First-principles data

1. V2PaScO8 [I-4]: HSE calculated direct band gap 2.25 eV, calculated fundamental gap including spin–orbit effects 2.18 eV
2. copper manganite [Imma]: HSE calculated direct band gap 0.54 eV
3. AgDyRaS3 [C2/m]: HSE (remark: 4f levels left out) calculated direct band gap 2.02 eV, calculated fundamental gap including spin–orbit effects 1.95 eV, calculated minimum direct band gap with spin-orbit coupling 2.00 eV
4. MoTaRbO6 [Imma]: HSE calculated direct band gap 3.53 eV, calculated fundamental gap including spin–orbit effects 3.45 eV, calculated minimum direct band gap with spin-orbit coupling 3.52 eV
5. VSBr [P21/m]: HSE calculated direct band gap 1.51 eV
6. Ca2SCl2 [R-3m]: HSE calculated direct band gap 5.43 eV, calculated fundamental gap including spin–orbit effects 4.83 eV
7. ThCaBr6 [C2/m]: r2SCAN+rVV10 calculated direct band gap 4.22 eV, calculated fundamental gap including spin–orbit effects 4.08 eV
8. PuNaCsCl6 [P-31c]: HSE calculated direct band gap 3.02 eV
9. IrAlCaO6 [P-31c]: HSE calculated direct band gap 0.63 eV
10. sodium tetraiodoindate [P21/c]: HSE calculated direct band gap 3.27 eV, calculated fundamental gap including spin–orbit effects 2.98 eV, calculated minimum direct band gap with spin-orbit coupling 2.98 eV
11. TcNa2I8 [C2/m]: HSE calculated direct band gap 1.68 eV
12. FeTi(PO4)2 [P21/m]: HSE calculated direct band gap 2.11 eV
13. SnIn2SrO6 [R3]: HSE calculated direct band gap 3.13 eV, calculated fundamental gap including spin–orbit effects 3.01 eV, calculated minimum direct band gap with spin-orbit coupling 3.12 eV
14. CsAuSe2 [Cmcm]: HSE calculated direct band gap 1.93 eV, calculated fundamental gap including spin–orbit effects 1.72 eV, calculated minimum direct band gap with spin-orbit coupling 1.93 eV
15. RhMg2NaH8 [P-3m1]: r²SCAN calculated direct band gap 2.92 eV
16. Na3TeCl7 [Cm]: HSE calculated direct band gap 3.85 eV, calculated fundamental gap including spin–orbit effects 3.38 eV, calculated minimum direct band gap with spin-orbit coupling 3.55 eV
17. CsPbVI6 [P1]: HSE calculated direct band gap 1.81 eV, calculated fundamental gap including spin–orbit effects 1.53 eV
18. La3BiSe6 [Cmc21]: r2SCAN+rVV10 calculated direct band gap 1.65 eV, calculated fundamental gap including spin–orbit effects 1.34 eV
19. MnHg2CsBr8 [P-1]: HSE calculated direct band gap 1.34 eV, calculated fundamental gap including spin–orbit effects 1.15 eV
20. MgZnTe2 [I-42d]: GW (G₀W₀@r2SCAN) calculated direct band gap 3.31 eV, spectral weight of the quasiparticle peak at the VBM 0.78, spectral weight of the quasiparticle peak at the CBM 0.81, calculated fundamental gap including spin–orbit effects 3.05 eV, calculated minimum direct band gap with spin-orbit coupling 3.05 eV
21. Pb5S2Br6 [C2/m]: HSE calculated direct band gap 2.56 eV, calculated fundamental gap including spin–orbit effects 2.11 eV, calculated minimum direct band gap with spin-orbit coupling 2.22 eV
22. AlFeO4 [I41md]: HSE calculated direct band gap 0.51 eV
23. Cr(NH3)F3 [Aem2]: HSE calculated direct band gap 5.17 eV
24. MoTbO4F [P21/c]: HSE (remark: 4f levels left out) calculated direct band gap 5.40 eV
25. RuNiKBr6 [P312]: HSE calculated direct band gap 1.94 eV
26. ordered W0.5Mo0.5Se0.5S1.5 [P-6m2]: HSE calculated direct band gap 1.25 eV, calculated fundamental gap including spin–orbit effects 1.10 eV, calculated minimum direct band gap with spin-orbit coupling 1.12 eV
27. C12H4F4I2N2 [P-1]: HSE calculated direct band gap 3.28 eV, calculated fundamental gap including spin–orbit effects 3.13 eV, calculated minimum direct band gap with spin-orbit coupling 3.20 eV
28. AgBaSb [P-6m2]: r2SCAN+rVV10 calculated direct band gap 1.06 eV, calculated fundamental gap including spin–orbit effects 0.00 eV
29. C16H12N8PdPtS4 [C2/m]: HSE calculated direct band gap 2.30 eV, calculated fundamental gap including spin–orbit effects 2.24 eV, calculated minimum direct band gap with spin-orbit coupling 2.28 eV
30. Mn2Rb3Br7 [I4/mmm]: HSE calculated direct band gap 4.66 eV
31. CoPbBr4 [Cmcm]: r2SCAN+U+rVV10 calculated direct band gap 2.60 eV, calculated fundamental gap including spin–orbit effects 2.33 eV
32. ordered Rb1.5K0.5InBr3 [C2/m]: r2SCAN+rVV10 calculated direct band gap 3.14 eV